Computed values

AgSbP2S6 (monolayer, CuInP2S6-type), polar input structure, geometry optimized
functional: LDA
remark: the same calculation in r2SCAN+rVV10 missed its lab check; another form is lower than the polar one
z_cation − z_mid: 0.459 Å

a CuInP2S6-type monolayer of AgScP2Se6, relaxed from a polar start, dipole pointing up
functional: PBEsol
remark: the same calculation in r2SCAN+rVV10 missed its lab check; it has no polar well
z_cation − z_mid: 0.000 Å